Computed values

Within HSE, a defect pair of substitutional C on the N site and substitutional C on the N site in h-boron nitride (P6₃/mmc) (at the measured lattice, charge +1, spin 1/2, about C2v symmetry, nucleus: B with 1 N at 1.42 Å and 2 C at 1.51 Å, 1.51 Å from the atom with the most spin) (remark: in a test radical the isotropic part was over 25% off the all-electron value) is found to have an isotropic ¹¹B hyperfine coupling a of -17.3 MHz and an axial ¹¹B hyperfine coupling b (A∥ = a + 2b) of 2.81 MHz.